r2SCAN predicts that orthorhombic Cs2LiTaO4 (#36) has a mass per unit volume of 5.25 g/cm3, an energy relative to competing phases of 6 meV/atom and an atomisation energy per atom of 5.30 eV/atom. r2SCAN predicts that orthorhombic MgIr2Sn2 (#59) has a mass per unit volume of 11.43 g/cm3, an energy relative to competing phases of 2 meV/atom, an atomisation energy per atom of 4.84 eV/atom and a N(E_F) of 0.407 per eV per atom. r2SCAN+U gives orthorhombic MnVSiO4 (#74) a mass per unit volume of 4.59 g/cm3 and an energy relative to competing phases of 27 meV/atom. r2SCAN+rVV10 predicts that Li2Mg3Ge2Te6 (R-3m) has a mass per unit volume of 5.01 g/cm3, an energy relative to competing phases of 78 meV/atom and an atomisation energy per atom of 3.14 eV/atom. r2SCAN predicts that tetragonal BeAlBS4 (#82) has a mass per unit volume of 2.53 g/cm3, an energy relative to competing phases of 64 meV/atom and an atomisation energy per atom of 4.54 eV/atom. r2SCAN+D4 gives trigonal Li2YAg2Te4 (#164) a mass per unit volume of 5.83 g/cm3, an energy relative to competing phases of 45 meV/atom and a N(E_F) of 0.40 per eV per atom. r2SCAN+rVV10 predicts that H2Xe (R-3m) (no spin) has a mass per unit volume of 3.04 g/cm3 and an atomisation energy per atom of 0.20 eV/atom. r2SCAN gives cubic Ta4C3N (#221) a mass per unit volume of 14.63 g/cm3, an energy relative to competing phases of 81 meV/atom, an atomisation energy per atom of 8.21 eV/atom and a N(E_F) of 0.33 per eV per atom. r2SCAN predicts that tetragonal AcNiGe2Si (#107) has a mass per unit volume of 7.98 g/cm3, an energy relative to competing phases of 32 meV/atom, an atomisation energy per atom of 4.70 eV/atom and a N(E_F) of 0.22 per eV per atom. r2SCAN+rVV10 gives orthorhombic ScHfIrPtSb2 (#25) a mass per unit volume of 11.32 g/cm3, an energy relative to competing phases of 4 meV/atom and an atomisation energy per atom of 6.19 eV/atom. r2SCAN predicts that TiAuIn (F-43m) has a mass per unit volume of 9.60 g/cm3, an energy relative to competing phases of 4 meV/atom and an atomisation energy per atom of 3.89 eV/atom. r2SCAN gives rhombohedral Mg5SiO4 (#166) a mass per unit volume of 3.27 g/cm3, an energy relative to competing phases of 104 meV/atom, an atomisation energy per atom of 4.76 eV/atom and a N(E_F) of 0.05 per eV per atom. r2SCAN gives tetragonal CaPr2Y2Zn3 (#123) a mass per unit volume of 5.24 g/cm3, an energy relative to competing phases of 19 meV/atom and a N(E_F) of 0.87 per eV per atom. r2SCAN+U gives cubic Y2Ni2O7 (#227) a mass per unit volume of 5.73 g/cm3. r2SCAN+rVV10 predicts that monoclinic Ag2CdSiTe2Se2 (#5) has a mass per unit volume of 5.73 g/cm3, an energy relative to competing phases of 60 meV/atom and an atomisation energy per atom of 3.15 eV/atom. r2SCAN gives orthorhombic YCoC (#63) (no spin) a mass per unit volume of 6.02 g/cm3, an atomisation energy per atom of 5.68 eV/atom and a N(E_F) of 0.569 per eV per atom.